| Crystal | Symmetry | Method | Remark | Result |
|---|---|---|---|---|
| YSn3 | Fm-3m, cubic | WC | - | DOS within ~0.2 eV of E_F 0.709 states/eV per atom; mean carrier speed at the Fermi energy 6.121 10⁵ m/s |
| TaCu | Pm-3m, cubic | DFT (PBE) | doubtful | DOS within ~0.2 eV of E_F 0.458 states/eV per atom |